We ran DFT-PBEsol on the band of the twist of CH2 bonded to C and N (3 modes per cell) at the reacting site after the step Si-H* + Hf(NEtMe)4 → Si-Hf(NEtMe)3* + HNEtMe on Si(100)-(2×1), with one H on each dimer atom (1.2 nm² cell) (remark: not checked against measurements; the product may have lower forms) and found that its integrated IR absorption intensity per cell, polarised along the surface normal is 1.7 km/mol.
We ran DFT-PBEsol on the band of the Si-C stretch of CH3 bonded to Si (mixed with the motion of the slab's own bonds; 8 modes per cell) on α-cristobalite SiO2(101) with 4.9 Si-CH3 per nm² (A$_{cell}$ = 1.6 nm²) (remark: not checked against measurements; less sure, as it couples to atoms that were held; rough, from few k-points) and found that its per-cell infrared absorption intensity summed over x and y in the surface plane is 450 km/mol.